| Formula | Symmetry | Method | Remark | Enthalpy of mixing ΔH_mix from the P-43m end members AlB3Sb4 and AlB3As4 [meV atom⁻¹] |
|---|---|---|---|---|
| AlB3Sb3As | R3m | DFT-r2SCAN | doubtful: it includes the strain energy of another functional's geometry | 37.58 |
| AlB3Sb2As2 | Cmm2 | DFT-PBE | doubtful: it includes the strain energy of another functional's geometry | 45.05 |